First-principles data

Calculations on the 11 O atoms (those within 4 Å of the defect) at an O vacancy (charge 0; the missing O was bonded to 3 In; nearest metals In at 1.3 Å, In at 1.7 Å, In at 3.4 Å, Zn at 3.5 Å and In at 3.5 Å) in non-crystalline In-Zn oxide of metal composition In:Zn = 2:1 with r2SCAN meta-GGA (remark: not checked against measurements; a learned potential made the glass; the structure isn't a minimum in HSE06; it may ionize in a larger cell; includes a lasting rearrangement of the glass) yield an initial-state contribution to the mean oxygen 1s binding-energy shift from the same atoms in the absence of the defect of -0.28 eV.

With HSE06 hybrid DFT, we obtain for Sb on Si's site near the interface of SiO2 on the polar faces of 4H-SiC (1.3 Å into the 4H-SiC from interface 2, the C face, (000-1), of 4H-SiC against SiO2, at a site bonded to 4 C) (remark: one site in one model; one charge is only metastable; this method missed its lab check) an E(+1/0) − E_V in terms of the 4H-SiC valence band edge of 3.73 eV, a +1/0 transition level below the CBM of 4H-SiC of -0.59 eV, an ε(+1/0) − E_VBM, a-SiO₂ of 6.09 eV and an E_C − E_t (+1/0, a-SiO₂) of 1.38 eV.

With harmonic transition-state theory on optB88-vdW//rev-vdW-DF2, we obtain for MoO₂Cl₂(a) → MoOCl₂(a) + O(a) on Si-terminated t-MoSi₂(112) predosed to a coverage of 4.8 Cl atoms/nm² (1.24 nm² surface supercell) (remark: the same calculation in rev-vdW-DF2 missed its lab check on clean surfaces' barriers; the saddle has no imaginary mode on a rigid slab; the surface itself rearranges; the layer rearranges into a higher form than its reference, and a lower one may exist; may be too fast, as any rise to the separated fragments isn't counted) a common logarithm of the reaction probability per surface collision from the gas phase at 300 °C, layer blocking not included of 0.0.

Calculations on the oxidative addition Pt(CH₂CHCH₂)₂(g) + H₂O(g) → PtH(CH₂CHCH₂)₂(OH)(g) with PW6B95-D3(BJ)//ωB97X-D3(BJ) (remark: the same calculation in ωB97M-V missed its lab check on activation energies; part of the path wasn't followed, so the barrier may be higher) yield an enthalpy of activation at 298 K (singlet pathway, from separated reactants) of 200.2 kJ/mol.

With LAK on r2SCAN geometries, we obtain for an O atom (bonded to 4 In at 2.15 to 2.34 Å) in glassy In₂O₃ (pristine, quenched model 6) (remark: such values missed their lab check; a learned potential made the glass) a nuclear quadrupole coupling constant C_Q of ¹⁷O of 3.27 MHz.

With r2SCAN+rVV10, we obtain for 1 Ti_Mg + 1 V_Mg in 16-formula-unit rock-salt MgO (most favorable arrangement found, cell and ions relaxed, space group I4/mmm, referred to pseudo-cubic axes a ≤ b ≤ c) (remark: not checked against measurements) a length of lattice vector a of 4.185 angstrom, a unit-cell dimension b of 4.185 angstrom, a c-axis lattice constant of 4.205 angstrom and a V/f.u. of 18.42 Å3.

With r2SCAN+rVV10, we obtain for a surface Co atom (bonded to 9 Co, and to C and O of the adsorbate; 0.1 Å above the adsorbate-free surface's top heavy atom) beside intact adsorbed acetone on bare Co(0001) (coverage 1.19 per nm²) a shortest Co–Co bond of 2.42 angstrom, a largest bond length d(Co–Co) of 2.57 angstrom, a Co–C(ads) bond length of 2.02 angstrom and a Co–O(ads) bond length of 2.06 angstrom.

Calculations on Rh(acac)(CO)₂ adsorbed on the (211) surface of Rh precovered by Si at 4.5 per nm² (1.78 nm² cell, acac: acetylacetonate) with RPBE//rev-vdW-DF2 (remark: the same calculation in rev-vdW-DF2 missed its lab check on clean surfaces) yield an E_ads (negative if bound) of -0.73 eV.

Calculations on the reaction Ir(hfac)(CO)2(g) + 5/2 H2(g) + 5 O2(g) → Ir(s) + 7 CO2(g) + 6 HF(g) (hfac: hexafluoroacetylacetonate) with optB88-vdW//rev-vdW-DF2 (remark: this method missed its lab check, putting depositions too far uphill) yield a ΔE_rxn (electronic) of -24.35 eV, a thermodynamic driving force as ΔG of reaction at 200 °C, each gas at 1 bar of -27.13 eV, a thermodynamic driving force as ΔG of reaction at 300 °C, each gas at 1 bar of -27.77 eV and a thermodynamic driving force as ΔG of reaction at 400 °C, each gas at 1 bar of -28.42 eV.

Calculations on gaseous ZrCl(OEt) (name: chloro(ethoxo)zirconium) with binary-encounter-Bethe (BEB) theory on G0W0 levels//ωB97X-D3(BJ) (remark: not checked against measurements; a ground state's spin is unsure) yield a total cross section for ionization by electron impact at 50 eV of 16.2 Å², a total cross section for ionization by electron impact at 70 eV of 16.9 Å², a total cross section for ionization by electron impact at 100 eV of 16.2 Å², a total cross section for ionization by electron impact at 200 eV of 12.7 Å², a total cross section for ionization by electron impact at 500 eV of 7.41 Å² and a total cross section for ionization by electron impact at 1000 eV of 4.47 Å².

Calculations on single Sr atom on free-standing ML 1H-MoS₂ with a pair of nearest-neighbour vacant S columns with rev-vdW-DF2 on r2SCAN+rVV10 geometries (remark: the same calculation in r2SCAN+rVV10 missed its lab check; a lower state that displaces an atom of the sheet isn't counted) yield an adsorption energy at the most stable site, relative to the isolated atom (positive = bound) of 3.89 eV and an energy relative to an adatom on the pristine sheet at its deepest site of -2.59 eV.

Calculations on an N atom (bonded to H and 2 C, and to Si of the surface) of intact adsorbed HNMe2 on SiO₂ (amorphous, 4.1 surface F per nm²) (at a coverage of 0.69/nm²) with r2SCAN on r2SCAN+rVV10 geometries (remark: one small patch, and a learned potential made the glass; the surface is metastable, as it has a lower form) yield a ground-state partial charge on N from Bader analysis of -1.24 e, a Bader charge of N with the core hole (hole charge included) of -1.25 e and a gain in QTAIM electron population of the adsorbate due to the core hole (exaggerates the charge transfer) of 0.13.

Calculations on 4H-SiC(0001) with each top Si singly capped by H, 12.2 H per nm² of which are replaced by I (surface unit cell of 0.98 nm²) with RPBE//r2SCAN+rVV10 (remark: a rebuilt layer, which a real surface needn't reach; on the hexagonally stacked one of this polytype's two terraces; r2SCAN+rVV10 missed its lab check on level shifts) yield a ΔE_vac vs. the unmodified surface (referenced to the potential deep in the slab) of 0.77 eV.

With rev-vdW-DF2//r2SCAN+rVV10, we obtain for the etch reaction MgCl2(s) + 2 PF3(g) → MgCl2(PF3)2(g) of MgCl₂ (bulk) [R-3m] (remark: only r2SCAN+rVV10 has a lab check's verdict) an overall reaction energy, normalised to the number of atoms removed of 1.95 eV.

With PBEsol on HSE06 geometries, we obtain for a fluorine atom occupying an oxygen lattice site next to a fluorine atom occupying an oxygen lattice site in ferroelectric orthorhombic hafnia (charge -1, spin 1/2, on the O site with 3 Hf at a mean 2.10 Å and the O site with 4 Hf at a mean 2.18 Å, about C1 symmetry, nucleus: Hf with 6 O at 2.09 to 2.26 Å, 3.19 Å from the atom with the most spin) (remark: this charge is never the stable one; the electron may be partly the host's own) a spin density integrated over the atom's Voronoi cell of 0.184 electrons.

Calculations on an ordered monolayer of the silanetriol C4H12O3Si (O-H* + R-Si(OH)3 → O-Si(OH)2R* + H2O, R = butyl) on hydroxylated wurtzite ZnO(0001), with 5.6 bridging OH per nm² (grafting density 3.7 molecules/nm², 2 per simulation cell) with rev-vdW-DF2 (remark: this kind of calculation missed its lab check; the polar slab has an unscreened field; such tilts were far too large; the silanes aren't cross-linked; protons moved, so the layer isn't quite the equation's product; includes a rearrangement of the surface) yield an average tilt of the tails away from the perpendicular to the surface of 60 deg.

Calculations on a nitrogen atom occupying an oxygen lattice site in A-lanthana (net magnetization 0 μB (q = +1), 1 μB (q = 0), metastable geometry for q = +1) with r2SCAN meta-GGA (remark: one charge is never the lowest (negative U); a lower electronic state was found; less sure for a partly filled level; one charge would lose its carrier to a band) yield a generalized coordinate change ΔQ, charge states +1/0 of 0.84 amu^½ Å and a max. atomic displacement, +1/0 of 0.03 angstrom.

Calculations on Cl grain-boundary diffusion in fcc Ag along the Σ5 (210)[001] symmetric tilt boundary with RPBE (remark: the same calculation in r2SCAN missed its lab check) yield an activation energy for migration of the Cl–vacancy pair on Ag sites along [001] of 0.38 eV, an activation energy for migration of the Cl–vacancy pair on Ag sites along [1-20] of 0.48 eV and an E_m(Cl_i) along [001], interstitial or interstitialcy of 0.22 eV.

With r2SCAN ΔSCF on HSE06 geometries, we obtain for a Zn atom (bonded to 3 O at 1.90 to 1.92 Å; 2.7 Å from the defect's centre; 1.7 Å into the amorphous InGaZnO4 from the interface) at an O vacancy with added S (charge +6; 2.3 Å into the amorphous InGaZnO4 from the interface) in a stack of amorphous Al2O3 on amorphous InGaZnO4 (remark: atoms' shifts narrowly missed their lab check; one small model of the interface; includes a wider rearrangement of the stack; an unsure alignment; atoms move off their sites; the passivant doesn't stay bonded at the defect) a Zn 2p core-level shift (CLS) referenced to the same atom in the defect-free cell of 1.33 eV.

With PBEsol ΔSCF on r2SCAN geometries, we obtain for an added O atom (bonded to 5 W at 1.93 to 2.31 Å; 2.5 Å into the electrode from the electrode's outer plane) at interstitial O (2.5 Å into the electrode from the electrode's outer plane) in a stack of monoclinic HfO2(010) between W(110) electrodes (remark: atoms' shifts narrowly missed their lab check; one small model of the interface) an O 1s core-electron binding energy (CEBE) from the Fermi level, with one-line calibration to experiment of 532.52 eV.

With rev-vdW-DF2 with HSE06 band edges, we obtain for Se on P's site in InAl3P4 [P-43m] (an ordered alloy, with the pure elements as reservoirs) (remark: not checked against measurements) a defect formation enthalpy with the Fermi energy at midgap of -0.23 eV and a defect charge state q (E_F at midgap) of 1 e.

Calculations on rock-salt ZnO doped with 41.7 at.% Ca (cation basis) (cell and ions relaxed to zero stress, single Zn₂₈Ca₂₀O₄₈ SQS cell) with HSE06 on r2SCAN+rVV10 geometries (remark: not checked against measurements) yield a highest occupied level relative to that of the wurtzite phase, aligned at the anions of 0.19 eV and a conduction band minimum relative to that of the wurtzite phase, anion-aligned of 0.40 eV.

With r2SCAN+rVV10, we obtain for an isolated slab with 5 metal-atom layers built from bulk Fm-3m ZrO₂ in the (111) orientation (substitutional NH on O sites, 2 per side per 45 Å² cell) (remark: not checked against measurements; the film left that phase as it relaxed, and what it became depends on the search) a layer-averaged bond length for cation layer 1 (layer 1 outermost, both faces averaged) of 2.192 angstrom, a layer-averaged bond length for cation layer 2 (layer 1 outermost, both faces averaged) of 2.165 angstrom and a layer-averaged bond length for cation layer 3 (layer 1 outermost, both faces averaged) of 2.165 angstrom.

Calculations on Cl trapped at a vacancy of Si in TiSi2 [Cmcm] (the lowest of the inequivalent Si sites, Cl next to 4 Ti and 8 Si) with r2SCAN meta-GGA yield a net Bader charge of chlorine of -0.76 e and a volume of the Cl atom's Bader basin of 16.8 Å3.